Simulation summary

At the transition-state theory on r2SCAN+rVV10 level, the reaction [C2H3O2]* + MoF6 → F* + [C2H3O2]MoF5 at a full inhibitor layer of acetic acid (bound by AcOH + OH* → C2H3O2* + H2O; 3.4 per nm²), less one molecule per cell, on amorphous SiO<sub>2</sub> with 4.1 OH per 100 Å² of surface (1.45 nm² surface unit cell, gas-phase pressure of 10 Pa) (remark: not checked against measurements; from a constrained structure, not a true saddle; one patch of a glass that a learned potential made; the slab has a lower form; with estimated vibrations) shows a k<sub>B</sub> T² d ln k/dT for the reaction from the adsorbed state at 400 °C of 0.79 eV, a log10 of the prefactor of the reaction from the adsorbed state in s⁻¹ at 400 °C of 13.2, a decadic logarithm of the rate coefficient in s⁻¹ for reaction out of the adsorbed state at 400 °C of 7.3, a log k<sub>b</sub> (base 10, backward reaction, s⁻¹) at 400 °C of 1.9 and a log10 of the reaction probability per surface collision at 400 °C of -6.9. According to ωB97M-V//ωB97X-D3(BJ), the process SiHF(g) + e⁻ → SiF(g) + H⁺(g) + 2e⁻ (remark: not checked against measurements) has a thermodynamic threshold energy at 0 K of 16.63 eV. At the DFT-r2SCAN level, an O atom (neighbours Zn at 1.94 Å (which has 3 O), Zn at 2.06 Å (3 O), In at 2.20 Å (5 O), In at 2.21 Å (5 O); 2.78 Å from the defect) at an O vacancy (charge +2; the missing O was bonded to 1 In and 3 Zn; nearest metals In at 2.0 Å, Zn at 2.0 Å, Zn at 2.3 Å, Zn at 3.1 Å and Zn at 3.2 Å) in amorphous InGaZnO4 of low density (4.75 g/cm³) (remark: such values missed their lab check; a learned potential made the glass) shows a ¹⁷O quadrupole coupling constant (C_Q) of 1.95 MHz and an electric field gradient asymmetry parameter of 0.64. According to HSE06+D3(BJ)//r2SCAN+rVV10, one Au atom on an otherwise adsorbate-free monoclinic HfO<sub>2</sub>(-111) slab (adsorbed without reacting with the surface) (remark: the same calculation in r2SCAN+rVV10 missed its lab check) has an adatom binding energy E<sub>b</sub>, free-atom reference (positive = bound) of 1.18 eV. According to r2SCAN+rVV10, free-standing h-BN monolayer with one hexagonal ring removed and its 6 rim atoms each terminated with one H, plus one Ni adatom (adsorbed state, relaxed) (remark: the atom pulls one of the sheet's from its place) has a Bader charge of Ni of 0.12 e, a Ni magnetic moment (Hirshfeld) of 0.00 μB, a M<sub>tot</sub> of 0 μB, a shortest Ni–H distance d<sub>min</sub> of 1.43 Å, a shortest Ni–B distance d<sub>min</sub> of 1.91 Å and a shortest Ni–N distance d<sub>min</sub> of 2.04 Å. At the rev-vdW-DF2 level, the band of the antisymmetric C-H stretch of CH3 bonded to C (mixed with the antisymmetric C-H stretch of CH3 bonded to N; 8 modes per cell) at the reacting site after the step Hf(NEtMe)4 → Hf(NEtMe)3* + NEtMe* on p(2×2) asymmetric-dimer phase of bare Si(100) (supercell cross-section 1.2 nm²) (remark: the product may have lower forms) shows a d<sub>avg</sub> of the bonds involved in the stretching mode of 1.102 Å. According to optB88-vdW//rev-vdW-DF2, the reaction RuCp(CO)2* → Ru(CO)2* + (Cp)* on Ru(10-15) (remark: the same calculation in rev-vdW-DF2 missed its lab check) has an activation energy from the adsorbed reactant of 0.28 eV.